Computed values

compound & space group & system & functional & average in-plane stress (tensile positive) [GPa] \\
\hline
Ge$_5$Si$_3$ & Cm & (001) biaxial strain, ε = +3% & r2SCAN meta-GGA & 4.790 \\
MgO$_3$Zn$_2$ & Cm & +1.6% biaxial (001) strain at constant perpendicular cell length & DFT-LDA & 5.195 \\
Ge$_2$HfN$_8$Si$_3$ & C2 & (001) biaxial strain, ε = -3% & r2SCAN meta-GGA & -13.75 \\
GeHfO$_4$ & Pmn2$_1$ & +1.6% biaxial (001) strain at constant perpendicular cell length & DFT (PBEsol) & 4.271 \\
CdO$_3$Zn$_2$ & Imm2 & +3% biaxial (001) strain at constant perpendicular cell length & DFT (PBEsol) & 7.096 \\
AuPdSn$_8$ & C222 & (001) biaxial strain, ε = -1% & DFT (PBEsol) & -1.365 \\
GaIn$_3$Sb$_4$ & P3m1 & +4.5% biaxial (0001) strain at constant perpendicular cell length & DFT (PBEsol) & 3.830 \\
Ge$_4$Si & Imma & (010) biaxial strain, ε = -2.25% & DFT (PBEsol) & -3.947 \\